Simulation summary

We ran r2SCAN on a Ga atom (bonded to 4 O; 3.27 Å from the defect) at an O vacancy (charge 0; the missing O was bonded to 1 Ga and 2 Zn; nearest metals Zn at 1.6 Å, Ga at 1.7 Å, Zn at 1.8 Å, Zn at 2.7 Å and Zn at 3.3 Å) in amorphous InGaZnO4 (remark: such values missed their lab check; a learned potential made the glass) and found that its ⁷¹Ga C_Q is -23.2 MHz and its ηQ is 0.65.